DFT results

Zr3TiSe8 in R-3m, sheet, 2 layers
functional: HSE06+D3
ionization energy: 5.97 eV

As1 Bi1 Sr2 Zn1 in Cmc21, no. 36, neutral missing Bi atom, 30-atom cell, chemical potentials of the pure elements
functional: PET-OMAD-S (machine-learned potential)
defect formation energy: 2.40 eV

Au1 Cu4 La2 Sn3 in C222, no. 21, Cu-site Fe (site 1 of 3), 1-in-12 replacement
functional: PET-OMat-S (machine-learned potential)
substitution energy: 0.78 eV

Ni2 Ti13 in P-1, no. 2
functional: PET-OMat-S (machine-learned potential)
bulk modulus: 110 GPa

tetragonal Fe2B in I4/mcm, no. 140, Fe-site Ga, 1-in-16 replacement
functional: r²SCAN+rVV10
remark: doubtful: it includes the strain energy of another functional's geometry
substitution energy: 1.00 eV

Al3 Sc2 Zn1 in Pmm2, no. 25
functional: HSE06
remark: doubtful
density of states within about 0.4 eV of the Fermi level: 0.395 states/eV per atom

Cr in Im-3m, (311) surface, 3.8 Å film
functional: PBEsol
remark: doubtful
surface energy: 3.61 J/m2
experiment: Cr (Im-3m): mean surface energy = 2.3 J/m² (solid at melting point)

Al4 As4 Ga1 P1(100) surface in Imm2, no. 44, 8.0 Å thick film
functional: PBEsol
ionization energy: 5.39 eV

C1 Hf2 Mg1(11-20) surface in R-3m, no. 166, 6.5 Å thick film
functional: r²SCAN+SOC
remark: doubtful: it includes the strain energy of another functional's geometry
surface energy: 2.18 J/m2

Ga3 La2 Pd1 Pt4 in C222, no. 21, Ga-site Sn (8-fold site), 1-in-9 replacement
functional: r2SCAN
density of states within about 0.4 eV of the Fermi level: 0.459 states/eV per atom

La5 Ru2 Sn1 in Fmmm, no. 69
functional: HISS
density of states within about 0.4 eV of the Fermi level: 0.726 states/eV per atom

N5 Nb3 Ti2(110) surface in I4/mmm, no. 139, 4.3 Å thick film
functional: HSEsol
density of states within about 0.2 eV of the Fermi level: 0.341 states/eV per atom